Calculated properties

compound & symmetry & case & method & remark & workfunction [eV] \\
\hline
In$_2$Si$_2$P$_3$Br$_3$ & - & cadmium-for-indium substitution in a sheet, Cd doping level: 16.7% & r2SCAN & doubtful & 6.02 \\
NiPd & - & thin film exposing the (11-20) face, roughly 8 Å in thickness, outermost Pd sites occupied by Fe & GAM & - & 3.93 \\
Zr$_3$O(10-10) surface & R-3c & d$_{slab}$ = 6.5 Å & PBEsol & - & 3.09 \\
Bi$_3$InTe$_4$(100) surface & I4/mmm & d$_{slab}$ = 16.0 Å & r2SCAN & - & 3.91 \\
Cu$_3$Ni$_2$Mg(0001) surface & R-3m & d$_{slab}$ = 12.5 Å & HSE06 & - & 3.99 \\
CoGaGe & P4/nmm & (100) surface, 11.8 Å film & PBEsol & - & 4.76 \\
Al$_2$CuAg$_3$ & - & thin film exposing the (110) face, ≈9-Å-thick layer, indices in the ordered crystal's lattice basis & HSE06 & - & 4.43 \\
In$_8$CuAgNi$_2$(110) surface & P422 & d$_{slab}$ = 4.6 Å & PBEsol & - & 4.21 \\
Al$_3$Cu$_2$Rh(110) surface & P4/mmm & d$_{slab}$ = 10.7 Å & r2SCAN+SOC & - & 4.74 \\
VTeSe$_4$ & C2/m & nanosheet, 2-layer stack & rVV10 & - & 5.52 \\
BiSn$_5$Mg$_6$(001) surface & Immm & d$_{slab}$ = 14.5 Å & r2SCAN & doubtful: the cells may differ in a second way, such as a distortion that only some of them made, so their differences needn't come from the stated change & 3.77 \\
Mg6CuZn & I4/mmm & (100) surface, 8.8 Å film & HSE06 & - & 3.86 \\
AuNiPd$_2$(11-20) surface & R-3m & d$_{slab}$ = 5.5 Å & AM05 & - & 4.67 \\
MoWTa$_4$(110) surface & P4/mmm & d$_{slab}$ = 4.5 Å & PBEsol & - & 4.66 \\
Nb$_5$Ge(010) surface & Cmmm & d$_{slab}$ = 20.3 Å & vdW-DF & - & 4.22 \\
BaIrRhSi2 & I-4m2 & (100) surface, 8.2 Å film & WC & - & 3.77 \\
NiMnS$_4$ & C2/m & nanosheet, 1-layer-thick film & rVV10 & - & 5.93 \\
CuNi(10-11) surface & R-3m & d$_{slab}$ = 8.5 Å & EV93 & - & 4.13 \\
SnAg$_6$Sr$_2$(10-10) surface & P-3m1 & d$_{slab}$ = 10.3 Å & HSE06 & - & 2.76 \\
V5Si & Cmmm & (010) surface, 6.1 Å film & HSE06 & - & 5.13 \\
uranium dibismuthide (UBi$_2$) & P4/nmm & (100)-oriented surface, d$_{slab}$ = 4.4 Å & LDA & not the ground state & 4.70 \\
Ga$_2$Cu$_2$ScMg(11-20) surface & P-3m1 & d$_{slab}$ = 6.4 Å & LDA & - & 4.56 \\
L12 Pt$_3$Mn(311) surface & - & d$_{slab}$ = 4.7 Å & HSE06 & doubtful & 5.34 \\
CuGePSe(11-20) surface & R3m & d$_{slab}$ = 13.4 Å & r2SCAN & - & 4.85 \\
CuPd$_3$Ba$_3$ & - & thin film exposing the (001) face, thickness ≈ 15 Å, indices referred to the ordered cell, Rh substituted for the outermost Pd & r2SCAN & - & 2.52 \\
BaNi3 & R-3m & (11-20) surface, 4.1 Å film & r2SCAN+rVV10 & - & 3.39 \\
NbNiP$_2$(11-20) surface & P6$_3$/mmc & d$_{slab}$ = 8.4 Å & r2SCAN+rVV10 & - & 4.58 \\
SnNiTiS$_3$ & P2$_1$/m & nanosheet, 2-layer stack & HSE06 & doubtful & 3.92 \\
Hf2MoPtSi2 & Pmc21 & (010) surface, 15.4 Å film & r2SCAN+SOC & - & 4.28 \\
Ag$_5$HfMg$_4$(101) surface & P4/mmm & d$_{slab}$ = 9.4 Å & HSE06 & - & 3.66 \\
Ni$_3$Pd$_4$TiGe$_4$(001) surface & P-42m & d$_{slab}$ = 12.8 Å & HISS & doubtful & 4.59 \\
PtTe$_5$(100) surface & Cmmm & d$_{slab}$ = 6.2 Å & r2SCAN & doubtful & 4.96 \\